Crystal  Symmetry  Case  Theory  Result
HfZrCo2B6  C2/m  -  MACE-MPA-0 (machine-learned potential)  lowest zone-center optical phonon frequency (negative if imaginary) 106.2 cm^-1
monoclinic Cd5Hg2STe6  Cm, No. 8  +2.4% (001) biaxial strain  B3LYP  computed Eg 1.1 eV